According to r²SCAN ΔSCF on r²SCAN+rVV10 geometries, a C atom (in C4H9O2Sb; bonded to 3 H and C; one of 2 alike) of the adsorbed product of the step O-Sb(OEt)2* + H → O-Sb(OEt)(OCHMe)* + H2 (earlier: Sb(OEt)3 binds at O-H and loses OEt as EtOH) on α-cristobalite SiO2(101) with 4.9 single silanols per nm² (coverage 0.61 per nm²) (remark: its lab check passed, but had no case like this; the product may have lower forms; less sure, as electrons probably drifted into a level that the hole pulls down) has an EB(C 1s) (adsorbate-free surface E_vac = 0, calibrated to one experimental line) of 290.19 eV.
At the r²SCAN on r²SCAN+rVV10 geometries level, a Cl atom (bonded to 3 W of the surface; one of 3 alike) of reacted PCl3 (split into P (on W) and 3 × Cl (on W)) on adsorbate-free W (110) facet (coverage 0.88 × 10¹⁴ cm⁻²) (remark: other products may be lower) shows a Bader atomic charge q(Cl) in the electronic ground state of -0.62 e, a QTAIM charge of Cl in the presence of the core hole, including the hole's charge of -0.11 e, an adsorbate's uptake of Bader electrons in response to core ionisation (overstates the charge transfer) of 0.54 and a CLS_max − CLS_min for Cl 2p3/2 over like atoms (initial state) of 0.16 eV.
According to RPBE//r²SCAN+rVV10, the reaction NH3(g) → NH2* + H* (dissociative adsorption; NH2 goes to the Ga atom and H to the N atom) at two bonded surface atoms (bare Ga and bare N) on clean (10-10)-oriented GaN with a lone magnesium atom in the closest of the like top-layer sites not bonded to the reaction site (lateral cell area of 1.32 nm²) (remark: r2SCAN+rVV10 missed its lab check on barriers) has a TS energy vs. separated reactants of -0.11 eV and a reverse barrier of 1.72 eV.
According to DD-r²SCAN, vanadium (V, which isn't a vacancy) on Ga's site in zinc-blende GaP in F-43m (in its lowest form at each charge) (remark: not checked against measurements) has a principal value of the isotropic elastic dipole tensor, P, for q = 0 (positive = expansive) of 1.4 eV.
According to LAK on r²SCAN geometries, an O atom (bonded to 4 In; 3.59 Å from the defect) at an O vacancy holding one H (charge +1; as H on metal; the missing O was bonded to 4 In; nearest metals In at 2.0 Å, In at 2.1 Å, In at 2.2 Å, In at 2.9 Å and In at 3.5 Å) in amorphous-phase In2O3 (remark: such values missed their lab check; a learned potential made the glass) has a ¹⁷O quadrupole coupling C_Q (eQV_zz/h) of 4.31 MHz.
At the RPBE-D3//r²SCAN+rVV10 level, EtSH adsorbed on bare tetragonal SrTiO3(001), SrO-ended (coverage 0.83 per nm², intact) (remark: not checked against measurements; the real surface's reconstruction is left out; at best metastable, as a reacted form is lower in r2SCAN+rVV10) shows a ΔE_ads (negative means binding) of -0.60 eV.
According to r²SCAN, the recoil ejection of HfS3 from the surface of initially bare monoclinic HfO2(-111), then modified (O replaced by S: 5.3 per nm²) (kick along the outward normal to the group HfS3 as a whole with ligands that it shared with its neighbours, which has 3 Hf-O and 5 S-Hf bonds to the surface and whose Hf lies 1.44 Å below the highest atom, 1.31 nm² cell at 0 K) has a mean partial charge from Bader analysis on the oxygen attached to it before momentum transfer of -1.31 e.
At the HSE level, the C_Si–H complex near the interface between SiO2 and the polar faces of 4H-SiC (in the 4H-SiC, 1.4 Å away from interface 2 with SiO2, C face (000-1)) (remark: one site in one model; this method missed its lab check) shows an A_iso(C-13) at the site of maximum spin density, q = 0 of 101.8 MHz.
According to r²SCAN, an O atom (bonded to 2 In and 1 Ga; 3.60 Å from the defect) at an O vacancy holding one H (charge +1; as H on metal; the missing O was bonded to 1 In and 2 Ga; nearest metals Ga at 1.7 Å, Ga at 2.1 Å, In at 2.5 Å, Ga at 3.0 Å and Zn at 3.6 Å) in non-crystalline In–Ga–Zn oxide with [In]:[Ga]:[Zn] = 3:2:1 (remark: such values missed their lab check; a learned potential made the glass) has a ¹⁷O quadrupole coupling C_Q (eQV_zz/h) of 4.48 MHz and a quadrupolar asymmetry of 0.37.
According to ωB97M-V/SMD//B3LYP-D4, NH4⁺-assisted cleavage by F⁻ of the Si–O bond in a Si(OSiH3)(OH)F-OSiH3 cluster representing SiO2 in water (with 3 extra water molecules treated explicitly, 1 mol L⁻¹ preassembled etchant, via an associative pathway) (remark: this method missed its lab check) has an effective activation Gibbs energy at 25 °C (maximum rise above the lowest preceding minimum, reactants included) of 63.9 kJ/mol and a log10 of the pseudo-first-order Eyring rate constant per bond in s⁻¹ at 25 °C and 1 mol/L preassociated etchant of 1.6.
According to r²SCAN, a periodically ordered alloy containing 1 Mo_Cu per 16 Cu lattice sites in Cu (copper) in Fm-3m, #225 (charge-neutral Cu15Mo supercell (Im-3m)) has an average lattice constant a (per host unit cell) of 3.610 Å.
According to LAK with a full core hole on r²SCAN geometries, an O atom (neighbours Ga at 1.85 Å (which has 4 O), Ga at 1.90 Å (3 O), Ga at 1.93 Å (4 O); 2.2 Å from the defect) at an O vacancy (charge 0; the missing O was bonded to 4 Ga; nearest metals Ga at 1.8 Å, Ga at 2.1 Å, Ga at 2.3 Å, Ga at 2.3 Å and Ga at 3.2 Å) in In-Ga-O in the amorphous phase (In:Ga at. ratio 1:2) (1 eV line broadening, absolute energy scale set by the measured peak of ZnO) (remark: not checked against measurements; a learned potential made the glass) has a X-ray absorption cross-section σ at O K-edge peak 1 of 2 of 1.17 Mb and an O K-edge XAS peak cross-section (peak 2 of 2) of 0.59 Mb.
At the ωB97M-V/SMD//B3LYP-D4 level, the first transition state in the aqueous oxidation of the Si-Si bond of Si(OH)3-SiH2OH (a cluster model of silicon) by H2O2 (3 further explicit waters, etchant at 1 mol/L, multistep oxidation; at this point: Si-O forms and 2 H transfers) shows a Wiberg index of the scissile Si–Si bond to the leaving group of 0.83, an intrinsic atomic orbital (IAO) charge on the Si center of 1.48 e, a net atomic charge of the leaving Si from IAO population analysis of 0.74 e and a Wiberg index for the partially formed Si-O bond of 0.38.
According to LC-ωPBE-D3(BJ)/SMD//B3LYP-D4, the aqueous cleavage of the Si-N bond of Si(OPO(OH)2)(OH)2-NHSiH3 (a cluster model of nitride in phosphoric acid) by OH⁻ with N(CH3)4⁺ (3 extra explicit H2O, [preassociated etchant] = 1 M, associative alternative to the lowest-energy path found) (remark: this method missed its lab check; ωB97M-V's Si-N barriers are far below those from measured etch rates) has an effective activation Gibbs energy at 25 °C (maximum rise above the lowest preceding minimum, reactants included) of 61.2 kJ/mol.
According to DD-PBE0 on HSE06 geometries, Ni incorporated on the Al sublattice (Ni_{Al}) in alpha-aluminum(III) oxide (charge -1, spin 1, about C3 symmetry, nucleus: Al with 6 O at 1.89 to 1.94 Å, 2.62 Å from the atom with the most spin) has a ²⁷Al quadrupolar coupling constant of 1.36 MHz and a local spin population from Voronoi analysis of -0.002 electrons.
At the r²SCAN + T-matrix and Boltzmann transport level, Sn incorporated on the Te sublattice (Sn_{Te}) in ZnTe (zinc telluride) (-2 charge state, excluding phonon scattering by free carriers) (remark: this method missed its lab check on dopants that give free carriers; the defect's scattering is probably a little low; the change in the bonds probably reaches beyond the atoms calculated) shows a defect concentration nd that lowers κL by 10% at room temperature of 3e+19 cm^-3 and a defect concentration nd that lowers κL by 50% at room temperature of 4.4e+20 cm^-3.
At the r²SCAN level, planar-constrained hexagonal h-Zn0.67Mg0.33O with 16.7% of the cations replaced by Ca (zero stress, one Zn24Mg16Ca8O48 special quasirandom structure (SQS)) (remark: not checked against measurements) shows a total energy difference with respect to the wurtzite phase of 23.8 meV per formula unit.
At the optB88-vdW//rev-vdW-DF2 level, the reaction Ru(acac)2(CO)2* → Ru(CH3C(O)CC(CH3)O)(acac)(CO)2* + H* on Al-terminated RuAl(100) precovered with 2.5 CH3 per nm² (1.61 nm² cell, acac: acetylacetonate) (remark: the same calculation in rev-vdW-DF2 missed its lab check on clean surfaces' barriers; the barrier may be far too high, as the path may not begin at the reactant's lowest pose; any barrier to entering the layer is left out) shows an apparent activation energy relative to the gas-phase reactant of -3.23 eV.
At the LAK with a full core hole on r²SCAN geometries level, an O atom (neighbours Zn at 1.94 Å (which has 4 O), In at 2.10 Å (6 O), In at 2.29 Å (5 O), In at 2.34 Å (5 O)) in In-Zn-O in the amorphous phase (In:Zn at. ratio 5:1) (defect-free quenched model 7 in its rearranged, lower-energy state, convolved with a 1 eV broadening function, energy axis calibrated on the observed ZnO peak) (remark: such values missed their lab check; a learned potential made the glass) shows a X-ray absorption onset E_onset at the O K edge (0.25 Mb criterion) of 531.46 eV, an O K-edge absorption centroid position in the 528–548 eV window of 538.12 eV, an O K-edge NEXAFS peak position (1st of 3) of 533.7 eV, an E_peak (O K-edge XAS, 2nd of 3 peaks) of 538.0 eV and an O K-edge XAS peak energy E_peak (3rd of 3) of 540.3 eV.
According to GGA-PBEsol, the band of the antisymmetric Mo-O stretch of O bonded to Mo (mixed with the twist of NH2 bonded to Al and Mo; one mode per cell) at the reacting site after the step N-H* + MoO2Cl2 → N-MoO2Cl* + HCl on (10-10) surface of AlN with one NH2 group bonded to each outermost aluminum and one hydrogen atom to each outermost nitrogen (A_cell = 0.9 nm²) (remark: not checked against measurements; the product may have lower forms; rough, from few k-points) has an infrared intensity per cell, sum of the two in-plane polarizations of 310 km/mol.
At the PBEsol on r²SCAN geometries level, Sb on Ti's site in TiSi2 in Fddd (rich limits set by the pure elements or spontaneous vacancies, ignoring other compounds) (remark: not checked against measurements) shows a dissolution energy of Sb from bulk Sb (Ti-rich) of 5.22 eV and a dissolution energy of Sb from bulk Sb (Si-rich) of 3.21 eV.
According to r²SCAN, an O atom (bonded to 1 In and 3 Zn; 2.93 Å from the defect) at an O vacancy holding two H (charge 0; as two H on metals; the missing O was bonded to 2 In and 2 Zn; nearest metals Zn at 2.1 Å, Zn at 2.1 Å, In at 2.2 Å, In at 2.8 Å and Zn at 3.2 Å) in In-Zn-O in the amorphous phase (In:Zn at. ratio 1:5) (remark: not checked against measurements; a learned potential made the glass; with the core hole its sign may differ) has an initial-state O 1s binding energy relative to the average for oxygen in the defect-free film of 0.60 eV and an initial-state oxygen 1s core-electron binding energy minus that of the same atom without the defect of 0.03 eV.
According to r²SCAN+rVV10, a shorted MIM capacitor with a wurtzite GaN(0001) layer and LaNiO3(001) electrodes (NiO2 termination) (8 cation planes thick, cubic perovskite LaNiO3 strained to fit the film, single domain, at the interface that the polarization points away from) (remark: not checked against measurements; an electrode reconstructed; an interface reacted) has a density of atomic contacts across the interface between film-side N and electrode-side La of 9.1 per nm², a shortest contact distance between film N and electrode La atoms of 2.63 Å, an average contact length d_avg from nitrogen in the film to lanthanum in the electrode of 2.90 Å, a density of atomic contacts across the interface between film-side Ga and electrode-side Ni of 4.6 per nm², a shortest contact distance between film Ga and electrode Ni atoms of 2.87 Å and an average contact length d_avg from gallium in the film to nickel in the electrode of 2.87 Å.
At the HSE level, interstitial Ag (Ag_{i}) in rutile magnesium difluoride (remark: the guest may have taken a host atom's site) shows a shortest Ag–F bond length, q = +2 of 1.99 Å, a shortest Ag–F bond length, q = +1 of 2.14 Å and a shortest Ag–F bond length, q = -1 of 2.43 Å.
At the transition-state theory with Eckart tunneling on PW6B95-D3(BJ)//ωB97X-D3(BJ) level, the gas-phase ligand exchange Ti(CH3)Cl3 + Zn(C2H5)2 → Ti(C2H5)Cl3 + Zn(C2H5)(CH3) (remark: not checked against measurements; a lower saddle may exist) shows a log10 of the bimolecular rate constant in cm³/(molecule·s) at 100 °C (high-pressure limit) of -18.4, a log10 of the bimolecular rate constant in cm³/(molecule·s) at 200 °C (high-pressure limit) of -17.9, a log10 of the bimolecular rate constant in cm³/(molecule·s) at 300 °C (high-pressure limit) of -17.6 and a log10 of the bimolecular rate constant in cm³/(molecule·s) at 400 °C (high-pressure limit) of -17.4.
At the HSE level, interstitial Pd in CaF2 in Fm-3m (remark: a lower state may be missing; less sure for a partly filled d or f shell; the carriers may be the host's own; a charge may not be stable; the host's gap may be too narrow; this method missed its lab check) shows a transition level ε(3+/2+) measured from the VBM of 0.79 eV and a transition level ε(3+/2+) measured down from the CBM of 8.66 eV.
According to r²SCAN, Cd incorporated on the Ti sublattice (Cd_{Ti}) in TiN (titanium(III) nitride) in Fm-3m, #225 has a Bader charge on Cd of 1.11 e, a μ(Cd) of 0 μ_B and a shortest Cd-N interatomic distance of 2.24 Å.
At the HSE06 on r²SCAN geometries level, an O atom (bonded to 3 In; to 3 In and 1 Zn without the defect; 1.98 Å from the defect) at interstitial H (charge -1; as a hydroxyl; nearest metals In at 2.4 Å, In at 2.5 Å, Zn at 2.6 Å, Zn at 2.8 Å and In at 3.0 Å) in amorphous In-Zn oxide (In:Zn = 1:3) (remark: such values missed their lab check; a learned potential made the glass; it may ionize in a larger cell; metals trap two of the electrons, and in HSE06 such forms are almost never as stable as charge +1; the sign means little, as η is near 1) shows a ¹⁷O quadrupole coupling C_Q (eQV_zz/h) of 4.18 MHz.
According to r²SCAN+rVV10, polar orthorhombic (Pca21) HfO2 with Gd on 12.5% of the cation sites, Si on 6.25% of the cation sites and compensating vacancies on 3.12% of the O sites (stress-free, one quasi-random Hf26Gd4Si2O62 cell, lowest unconstrained path found for polarization reversal in 32 formula units) (remark: not checked against measurements; the polar phase is strongly distorted; the path passes a structure below both polar states) has a ferroelectric switching barrier of 22.4 meV per formula unit.
At the PBEsol ΔSCF on r²SCAN geometries level, an O atom (bonded to 1 Hf at 2.04 Å and 2 Zr at 2.15 to 2.16 Å; 3.3 Å from the defect's centre; 3.6 Å into the orthorhombic Hf0.5Zr0.5O2 from the electrode's outer plane that the polarization points towards) at an O vacancy (2.0 Å into the orthorhombic Hf0.5Zr0.5O2 from the electrode's outer plane that the polarization points towards) in a stack of W(001)/orthorhombic Hf0.5Zr0.5O2/W(001) stack (remark: atoms' shifts narrowly missed their lab check; one small model of the interface) shows a ΔEB(O 1s) relative to the same atom in the defect-free system of -0.43 eV, an initial-state contribution to the O 1s core-level shift relative to the same atom without the defect of -0.41 eV and a final-state term of ΔEB(O 1s) relative to the same atom in the defect-free model of -0.02 eV.
According to r²SCAN on HSE06 geometries, Co incorporated on the Si sublattice (Co_{Si}) in sinoite (disilicon dinitride oxide) (charge -2, spin 3/2, about C1 symmetry, nucleus: Si with 1 O at 1.64 Å and 3 N at 1.64 to 1.74 Å, 2.98 Å from the atom with the most spin) has a local spin population from Voronoi analysis of 0.007 electrons.
At the binary-encounter-Bethe (BEB) theory on G0W0 levels//ωB97X-D3(BJ) level, gaseous W(CO)4(thf) (name: tetracarbonyl(tetrahydrofuran)tungsten) (remark: not checked against measurements) shows a σ_ion (total, electron impact, 50 eV) of 29.2 Å², a σ_ion (total, electron impact, 70 eV) of 31.4 Å², a σ_ion (total, electron impact, 100 eV) of 31.1 Å², a σ_ion (total, electron impact, 200 eV) of 25.5 Å², a σ_ion (total, electron impact, 500 eV) of 15.4 Å² and a σ_ion (total, electron impact, 1000 eV) of 9.41 Å².